First-principles data

tetragonal barium molybdate, interstitial Li | the study of a defect (r²SCAN, against HSE06's band edges, with one trapped carrier's self-interaction removed) | formation energy of the defect with the Fermi level at mid-gap, under growth conditions that favour it -0.52 eV | energy to form the interstitial from its elemental reservoir at a mid-gap Fermi level -2.04 eV